Computed values

compound	symmetry	system	theory	remark	surface energy σ [J/m2]
fergusonite LaNbO4 (0 1 0)	-	-	r²SCAN	-	0.7
intermetallic SrPd6Ga4 (20-21)	P-6m2	-	r²SCAN	-	1.2
α-MnMoO4	C2/m	(001) surface	r²SCAN	-	0.4
Pd8Ge	I4/mmm	(100) surface	RPBE	-	1.1
intermetallic Ag5Ga (11-21)	P-62m	-	r²SCAN+rVV10	-	1.2
AlC4N2H4Br3	C2/c	(11-1) surface	r²SCAN+D4	-	0.1
lanthanum selenide LaSe2	P21/c	(1 1 -2) face	r²SCAN+rVV10	-	0.8
bismuth magnesium vanadium oxide BiMg2VO6	Cmcm	(2 2 1) face	r²SCAN	-	0.8
intermetallic TaPd2 (1 1 0)	Immm	-	r²SCAN	-	2.0
Al2Si2O7 (1 1 0)	C2/m	-	r²SCAN	-	0.8
potassium niobium selenide K2Nb3Se6	R32	(0001) face	r²SCAN	-	0.4
Ga3O3N (1 1 0)	Imm2	-	r²SCAN	may be polar	1.9